Computed values

At the r2SCAN+rVV10 level, 2H-MoSe2 (P63/mmc) shows a ρ_calc of 6.81 g/cm³, an energy above the convex hull of competing phases of -241 meV per atom and an energy of cohesion of 4.56 eV per atom. Measurements on it find a density of 6.9 g/cm³ (hexagonal, 298 K) and a cohesive energy of 4.55 eV per atom (heats of formation).

According to r2SCAN, Y2Fe3Ni (R-3m) has a ρ_calc of 6.80 g/cm³, an energy of cohesion of 4.54 eV per atom and a total density of states (TDOS) at EF of 0.711 per eV per atom.

According to r2SCAN+U, CrTa2O6 (P21/c) has a ρ_calc of 8.09 g/cm³ and an energy above the convex hull of competing phases of 22 meV per atom.

At the r2SCAN level, potassium pyrocarbonate (P1, #1) shows a ρ_calc of 2.14 g/cm³, an energy above the convex hull of competing phases of 18 meV per atom and an energy of cohesion of 5.20 eV per atom.

According to r2SCAN+rVV10, magnesium indium selenide (I-4, #82) has a ρ_calc of 4.80 g/cm³, an energy above the convex hull of competing phases of 11 meV per atom and an energy of cohesion of 3.47 eV per atom.

According to r2SCAN, Ba₂Mo₅O₈N (P4/mmm, #123) has a ρ_calc of 7.35 g/cm³, an energy of cohesion of 5.85 eV per atom and a total density of states (TDOS) at EF of 0.415 per eV per atom.

At the PBE level, CaCu₄P₂ (R-3m, #166) shows a ρ_calc of 5.61 g/cm³, an energy above the convex hull of competing phases of 42 meV per atom, an energy of cohesion of 3.70 eV per atom and a total density of states (TDOS) at EF of 0.21 per eV per atom.

At the r2SCAN+U level, Na₂CrO₃ (C2/m, #12) shows a ρ_calc of 3.86 g/cm³ and an energy above the convex hull of competing phases of 56 meV per atom.